DFT results

formula; symmetry; method; remark; result
monoclinic CaVSi₂O₆; C2/c; Boltzmann equation in the hybrid HSE06; without scattering by spins; "κph anisotropy ratio (max/min, 300 K, HSE06-BTE) 1.81; smallest eigenvalue of κ_lat (HSE06, phonon BTE, T = 300 K) 5.56 W/(m K); directionally averaged HSE06 κL at room temperature 7.08 W/(m K)"
Sc3AsTe3; P21/m; Boltzmann equation in the hybrid HSE06; without scattering by electrons; "κph anisotropy ratio (max/min, 300 K, HSE06-BTE) 2.05; smallest eigenvalue of κ_lat (HSE06, phonon BTE, T = 300 K) 2.63 W/(m K); orientationally averaged κph at room temperature from the BTE with HSE06 force constants 3.66 W/(m K); orientation-averaged phonon thermal conductivity at room temperature for a crystallite size of 20 nm, calculated with the HSE06 hybrid functional 1.45 W/(m K)"
monoclinic CaTiF₅; C2/c; Boltzmann equation in the hybrid HSE06; without scattering by spins; "κph anisotropy ratio (max/min, 300 K, HSE06-BTE) 1.79; smallest eigenvalue of κ_lat (HSE06, phonon BTE, T = 300 K) 2.36 W/(m K); directionally averaged HSE06 κL at room temperature 3.16 W/(m K)"
cubic Mg₃NiO₄; Pm3̄m; Boltzmann equation in the hybrid HSE06; without scattering by spins; κph anisotropy ratio (max/min, 300 K, HSE06-BTE) 1.00
stannite Cu₂ZnSiTe₄; -; Boltzmann equation in the hybrid HSE06; -; "κph anisotropy ratio (max/min, 300 K, HSE06-BTE) 1.27; smallest eigenvalue of κ_lat (HSE06, phonon BTE, T = 300 K) 6.09 W/(m K); avg. phonon linewidth/frequency (300 K, BTE, HSE06) 1.09 %; directionally averaged HSE06 κL at room temperature 7.2 W/(m K)"
rhombohedral Lu₂GeTe; R3̄m; Boltzmann equation in the hybrid HSE06; "without scattering by electrons; metallic, and in good metals electrons carry most of the heat; the lattice part leaves out scattering by electrons, so may be too high"; "κph anisotropy ratio (max/min, 300 K, HSE06-BTE) 1.19; smallest eigenvalue of κ_lat (HSE06, phonon BTE, T = 300 K) 8.93 W/(m K); directionally averaged HSE06 κL at room temperature 10.08 W/(m K)"
monoclinic Sr₂Ru₃O₈; C2/m; Boltzmann equation in the hybrid HSE06; without scattering by spins; "κph anisotropy ratio (max/min, 300 K, HSE06-BTE) 1.58; smallest eigenvalue of κ_lat (HSE06, phonon BTE, T = 300 K) 5.81 W/(m K); directionally averaged HSE06 κL at room temperature 7.8 W/(m K)"
monoclinic Cu₂NiSiO₅; C2/m; Boltzmann equation in the hybrid HSE06; without scattering by spins; "κph anisotropy ratio (max/min, 300 K, HSE06-BTE) 2.38; smallest eigenvalue of κ_lat (HSE06, phonon BTE, T = 300 K) 3.12 W/(m K); orientationally averaged κph at room temperature from the BTE with HSE06 force constants 4.94 W/(m K); orientation-averaged phonon thermal conductivity at room temperature for a crystallite size of 20 nm, calculated with the HSE06 hybrid functional 2 W/(m K)"
monoclinic ZnNiSi₂O₆; C2/c; Boltzmann equation in the hybrid HSE06; without scattering by spins; "κph anisotropy ratio (max/min, 300 K, HSE06-BTE) 2.15; smallest eigenvalue of κ_lat (HSE06, phonon BTE, T = 300 K) 4.14 W/(m K); directionally averaged HSE06 κL at room temperature 5.78 W/(m K)"
orthorhombic Ca₂BiMnO₆; Cmc2₁; Boltzmann equation in the hybrid HSE06; without scattering by spins; "κph anisotropy ratio (max/min, 300 K, HSE06-BTE) 3.21; smallest eigenvalue of κ_lat (HSE06, phonon BTE, T = 300 K) 0.90 W/(m K); directionally averaged HSE06 κL at room temperature 1.88 W/(m K)"
rhombohedral Gd₃YO₆; R3̄; Boltzmann equation in the hybrid HSE06; without scattering by spins; "κph anisotropy ratio (max/min, 300 K, HSE06-BTE) 1.10; smallest eigenvalue of κ_lat (HSE06, phonon BTE, T = 300 K) 9.00 W/(m K); orientationally averaged κph at room temperature from the BTE with HSE06 force constants 9.58 W/(m K); orientation-averaged phonon thermal conductivity at room temperature for a crystallite size of 20 nm, calculated with the HSE06 hybrid functional 2.7 W/(m K)"
orthorhombic La₄PtTe₃; Cmmm; Boltzmann equation in the hybrid HSE06; "without scattering by electrons; metallic, and in good metals electrons carry most of the heat; the lattice part leaves out scattering by electrons, so may be too high"; "κph anisotropy ratio (max/min, 300 K, HSE06-BTE) 1.46; smallest eigenvalue of κ_lat (HSE06, phonon BTE, T = 300 K) 2.99 W/(m K); directionally averaged HSE06 κL at room temperature 3.6 W/(m K)"
chalcopyrite CdSiAs2; I-42d; Boltzmann equation in the hybrid HSE06; -; "κph anisotropy ratio (max/min, 300 K, HSE06-BTE) 1.10; smallest eigenvalue of κ_lat (HSE06, phonon BTE, T = 300 K) 7.93 W/(m K); mean fractional phonon linewidth ⟨Γ/ω⟩ at room temperature from HSE06 0.9 %; orientationally averaged κph at room temperature from the BTE with HSE06 force constants 8.45 W/(m K)"
orthorhombic Te₂SeO₇; Pmn2₁; Boltzmann equation in the hybrid HSE06+D3; -; "κph anisotropy ratio (max/min, 300 K, HSE06-BTE) 1.71; relative coherence contribution to the lattice thermal conductivity at room temperature (BTE, HSE06) 14.75 %; avg. phonon linewidth/frequency (300 K, BTE, HSE06) 2.84 %; smallest eigenvalue of κ_lat (HSE06, phonon BTE, T = 300 K) 1.34 W/(m K); directionally averaged HSE06 κL at room temperature 1.7 W/(m K)"
trigonal SrZn₂As₂; P3̄m1; Boltzmann equation in the hybrid HSE06; -; "κph anisotropy ratio (max/min, 300 K, HSE06-BTE) 1.54; smallest eigenvalue of κ_lat (HSE06, phonon BTE, T = 300 K) 3.32 W/(m K); avg. phonon linewidth/frequency (300 K, BTE, HSE06) 2.01 %; orientationally averaged κph at room temperature from the BTE with HSE06 force constants 4.50 W/(m K); orientation-averaged phonon thermal conductivity at room temperature for a crystallite size of 20 nm, calculated with the HSE06 hybrid functional 1.92 W/(m K)"
tetragonal Sr₂CuTeO₆; I4/m; Boltzmann equation in the hybrid HSE06; without scattering by spins; "κph anisotropy ratio (max/min, 300 K, HSE06-BTE) 1.31; smallest eigenvalue of κ_lat (HSE06, phonon BTE, T = 300 K) 1.73 W/(m K); orientationally averaged κph at room temperature from the BTE with HSE06 force constants 2.09 W/(m K); orientation-averaged phonon thermal conductivity at room temperature for a crystallite size of 20 nm, calculated with the HSE06 hybrid functional 1.52 W/(m K)"